Simulation summary

ZrF4(s) (C2/c), etch reaction ZrF4(s) + HNMe2(g) → ZrF3(NMe2)(g) + HF(g) / rev-vdW-DF2//r2SCAN+rVV10 (remark: only r2SCAN+rVV10 has a lab check's verdict) / net reaction energy per atom removed 2.97 eV
adatom on Cu(111), reaction Cu* + HCOOH(g) → Cu(HCOO)(g) + 0.5 H2(g) at the added Cu atom (originally bonded to 3 Cu), 1.37 nm^2 surface supercell / r2SCAN+rVV10 (remark: not checked against measurements) / net reaction energy per atom removed 2.19 eV
In2O3(s) (Ia-3), etch reaction 1/2 In2O3(s) + 3 HCl(g) + CO(g) → InCl3(CO)(g) + 1.5 H2O(g) / ωB97M-V//r2SCAN+rVV10 (remark: only r2SCAN+rVV10 has a lab check's verdict; the last uptake includes an O atom's return to its site) / net reaction energy per atom removed -0.49 eV
fluorinated α-Al2O3 (0001) surface with an F coverage of 15.3 nm⁻², reaction Al* + 3 F* + 3 Ga(NMe2)3(g) → Al vacancy + Al(NMe2)3(g) + 3 GaF(NMe2)2(g) at a top Al atom (originally bonded to 3 O and 3 F), 1.37 nm^2 surface supercell / HSE06-D3(BJ)//r2SCAN+rVV10 (remark: r2SCAN+rVV10 missed its lab check on which materials etch; the last uptake includes an O atom's return to its site) / net reaction energy per atom removed 5.53 eV
α-AlF3(11-20), reaction Al* + 3 F* + Al(CH3)3(g) → Al vacancy + AlF2(CH3)(g) + AlF(CH3)2(g) at a top Al atom (originally bonded to 5 F), 1.39 nm² cell / rev-vdW-DF2//r2SCAN+rVV10 (remark: r2SCAN+rVV10 missed its lab check on which materials etch) / net reaction energy per atom removed 3.09 eV
NiF2 (110), reaction Ni* + 2 F* + Al(CH3)3(g) → Ni vacancy + NiF(CH3)(g) + AlF(CH3)2(g) at a top Ni atom (originally bonded to 5 F), 1.20 nm^2 surface supercell / ωB97M-V//r2SCAN+rVV10 (remark: r2SCAN+rVV10 missed its lab check on which materials etch) / net reaction energy per atom removed 4.74 eV
chlorinated m-HfO2(-111) with 9.2 Cl/nm², reaction Hf* + 4 Cl* + HNMe2(g) → Hf vacancy + HfCl3(NMe2)(g) + HCl(g) at a top Hf atom (originally bonded to 4 O and 3 Cl), 1.31 nm^2 surface supercell / rev-vdW-DF2//r2SCAN+rVV10 (remark: r2SCAN+rVV10 missed its lab check on which materials etch; includes the strain of a crowded layer; may include a rearrangement of the surface) / net reaction energy per atom removed 1.49 eV
bulk CoCl2 (R-3m), etch reaction CoCl2(s) + 2 PEt3(g) → CoCl2(PEt3)2(g) / ωB97M-V//r2SCAN+rVV10 (remark: only r2SCAN+rVV10 has a lab check's verdict; another spin state is close in energy) / net reaction energy per atom removed -0.46 eV